First-principles data

crystal & space group & theory & magnetic moment [Bohr magnetons per atom] \\
\hline
Ta4H3Se2S6 & #187 & r²SCAN & 0.00 \\